Simulation summary

Task: estimate the r2SCAN+rVV10 result for LiBiO<sub>3</sub> (space group Pccn, no. 56).
Answer: incompressibility 102 GPa

Task: estimate the r2SCAN result for Ti2V2C3 (space group C2/m).
Answer: incompressibility 214 GPa

Task: estimate the r2SCAN result for ZrTiGeSi<sub>3</sub> (space group Pmma, no. 51).
Answer: incompressibility 129 GPa

Q: What does r2SCAN give for LiYbYWO<sub>6</sub> (space group P2<sub>1</sub>, no. 4)?
A: The incompressibility is 123 GPa.

Q: What does PBEsol give for ZrTaIr<sub>2</sub>SnSb (space group P-4m2, no. 115)?
A: The incompressibility is 180 GPa.

Task: estimate the r2SCAN result for Na<sub>8</sub>GdGa<sub>6</sub>Ge<sub>5</sub>O<sub>24</sub>(CH<sub>4</sub>)(BH<sub>4</sub>) (space group P2, no. 3).
Answer: incompressibility 34 GPa

Task: estimate the r2SCAN result for BiScS<sub>3</sub> (space group R3c, no. 161).
Answer: incompressibility 63 GPa

Task: estimate the r2SCAN result for D022 TaPd<sub>3</sub>.
Answer: incompressibility 231 GPa

Task: estimate the r2SCAN result for CdI2-type ZrTe<sub>2</sub>.
Answer: incompressibility 20 GPa

Task: estimate the r2SCAN result for Li4NH (space group I41/a).
Answer: incompressibility 47 GPa

Q: What does r2SCAN give for ordered HfGa<sub>0.5</sub>Al<sub>0.5</sub> (space group P2<sub>1</sub>/c, no. 14)?
A: The incompressibility is 126 GPa.

Q: What does r2SCAN+rVV10 give for Ca<sub>2</sub>LaNi<sub>5</sub> (space group P-3m1, no. 164)?
A: The incompressibility is 55 GPa.